CaAl₂O₄-II by r²SCAN => electronic permittivity by r2SCAN 2.82
SiAs₉ (C2/m) by r²SCAN => electronic permittivity by r2SCAN 4.68
S (C2) by r²SCAN => electronic permittivity by r2SCAN 4.17
BaZrSe3 (Pnma) by r²SCAN => electronic permittivity by r2SCAN 8.11
In₄Sn₃O₁₂ (R3) by r²SCAN => electronic permittivity by r2SCAN 4.52
BaTm₂O₄ (Pnma) by r²SCAN => electronic permittivity by r2SCAN 3.99
Mg₂NbN₃ (Cmc2₁) by r²SCAN => electronic permittivity by r2SCAN 5.25
Cs₄Cu₃AuTe₁₄Se₂ (P1) by r²SCAN => electronic permittivity by r2SCAN 11.08
zircon ScVO₄ by r²SCAN => electronic permittivity by r2SCAN 4.66
LiWSbO₆ (P312) by r²SCAN => electronic permittivity by r2SCAN 4.18
CaSeO₄ (P2/c) by r²SCAN => electronic permittivity by r2SCAN 3.82
(H₃O)₂KV₃(HF)₆F₁₈ (R-3) by r²SCAN => electronic permittivity by r2SCAN 1.86
SrCO3 (P63/m) by r²SCAN => electronic permittivity by r2SCAN 2.27
NaSbO(O₂) (C2/m) by r²SCAN => electronic permittivity by r2SCAN 3.52
LiP (P2₁/c) by r²SCAN => electronic permittivity by r2SCAN 9.19
Al₂O₃ (Cc) by r²SCAN => electronic permittivity by r2SCAN 2.53 [experiment: Al2O3 (amorphous): electronic permittivity 3.2]
C₂NF₃ (Pnma) by r²SCAN => electronic permittivity by r2SCAN 1.75
zinc-blende AgI by r²SCAN => electronic permittivity by r2SCAN 4.63 [experiment: electronic permittivity 4.9 (zincblende)]
MgGeO3 (R-3c) by r²SCAN => electronic permittivity by r2SCAN 3.50
BaW₂O₇ (C2/c) by r²SCAN => electronic permittivity by r2SCAN 4.53
AlVO₄ (P2/c) by r²SCAN => electronic permittivity by r2SCAN 6.27
BeAlZrBO₆ (P-1) by r²SCAN => electronic permittivity by r2SCAN 3.74
Ba₂ZnMoO₆ (Fm-3m) by r²SCAN => electronic permittivity by r2SCAN 4.93
Tl₄Ag₂Hg₅Te₈ (P-1) by r²SCAN => electronic permittivity by r2SCAN 14.37